Computed values

With HSE06@PBE, we obtain for BZrN2Cl (#119) a calculated VBM–CBM gap of 4.05 eV. Calculations on the (100) surface of WAlO4 (Cmmm) (9.5 Å film) with r2SCAN+SOC yield a calculated VBM–CBM gap of 0.00 eV. Calculations on a (100) film of ScMnSi (about 8 Å thick, orientation given in the ordered crystal's axes, with vanadium in place of the outermost manganese) with SOGGA yield a calculated VBM–CBM gap of 0.00 eV. Calculations on a (11-20) slab of Ga2Al2P3As (#156) (thickness t = 7.8 Å) with HISS+SOC yield a calculated VBM–CBM gap of 2.77 eV. Calculations on Pt3Ir2Al (#65) with r2SCAN yield a calculated VBM–CBM gap of 0.00 eV. With PBEsol, we obtain for InAlSe2 (#12) a calculated VBM–CBM gap of 0.00 eV. Calculations on a (110) slab of CoPdNi2 (#123) (thickness t = 7.3 Å) with HSE06 yield a calculated VBM–CBM gap of 0.00 eV. With HSE12s+SOC, we obtain for the (110) surface of WTiO4 (Pmc21) (3.6 Å film) a calculated VBM–CBM gap of 1.37 eV. With BEEF-vdW, we obtain for the (101) surface of MgMn2Rh3 (P4/mmm) (11.4 Å film) a calculated VBM–CBM gap of 0.00 eV. Calculations on a (010) slab of Ba2In2Bi2P (#12) (thickness t = 10.8 Å) with r2SCAN+D3(BJ) yield a calculated VBM–CBM gap of 0.00 eV. With HISS, we obtain for AlP (#136) a calculated VBM–CBM gap of 2.88 eV. Measurements on AlP (zincblende, F-43m) find a band gap of 2.45 eV (298 K, indirect). Calculations on a (010) slab of Sr3ZnIn (#63) (thickness t = 10.8 Å) with PBEsol yield a calculated VBM–CBM gap of 0.00 eV.